Within PBE, B2 AlRh(110) surface (Pm-3m, cubic) (d_slab = 12.7 Å) is found to have an electronic density of states near the Fermi level (within about 0.2 eV) of 0.325 states/eV per atom.
Within LDA, Ag2AlSbSr(100) surface (I4mm, tetragonal) (d_slab = 8.9 Å) (remark: doubtful) is found to have an electronic density of states near the Fermi level (within about 0.2 eV) of 0.412 states/eV per atom.
Within PBEsol, LiO2V (R-3m, rhombohedral) is found to have an electronic density of states near the Fermi level (within about 0.2 eV) of 0.530 states/eV per atom and an avg. Fermi velocity vF of 2.887 10⁵ m/s.
PdSe(11-20) surface (P63/mmc, hexagonal) (d_slab = 3.9 Å) was studied in PBEsol, where its electronic density of states near the Fermi level (within about 0.2 eV) equals 1.003 states/eV per atom.
The (100) surface of LaSbTe (P4/nmm) (11.1 Å film) was studied in LDA (remark: doubtful), where its electronic density of states near the Fermi level (within about 0.2 eV) equals 0.512 states/eV per atom.
Within r2SCAN, the (110) surface of WMoN (Imma) (6.0 Å film) is found to have an electronic density of states near the Fermi level (within about 0.2 eV) of 0.818 states/eV per atom.
Within PBEsol, A15 W(001) surface (d_slab = 5.7 Å) (remark: doubtful) is found to have an electronic density of states near the Fermi level (within about 0.2 eV) of 1.145 states/eV per atom.
Within rev-vdW-DF2, a 2D sheet of CoMoS2Se2 (Cm, monoclinic) (2-layer-thick film) is found to have an electronic density of states near the Fermi level (within about 0.2 eV) of 0.751 states/eV per atom.
CuPSiZr(100) surface (P4/nmm, tetragonal) (d_slab = 7.1 Å) was studied in PBE+rVV10L, where its electronic density of states near the Fermi level (within about 0.2 eV) equals 0.483 states/eV per atom.
Within PBEsol, HfNZr (Pmn21, orthorhombic) is found to have an electronic density of states near the Fermi level (within about 0.2 eV) of 0.455 states/eV per atom, a modulus of rigidity (Hill average) of 95.31 GPa, a Hill-averaged Young's modulus of 245.4 GPa, an isotropic Poisson ratio (VRH) of 0.287, a longitudinal acoustic velocity (polycrystalline average) of 5.593 km s⁻¹ and a transverse sound velocity vt of the polycrystalline aggregate of 3.056 km s⁻¹.
Within PBE+D4, a (101) film of CuO (about 8 Å thick, with S for the outermost O) is found to have an electronic density of states near the Fermi level (within about 0.2 eV) of 0.403 states/eV per atom, a spin polarisation near the Fermi level of 4.79 % and a maximum local spin moment of 0.349 Bohr magnetons.
Within PBEsol, the (101) surface of Zr2Si (I4/mcm) (8.2 Å film) is found to have an electronic density of states near the Fermi level (within about 0.2 eV) of 0.883 states/eV per atom.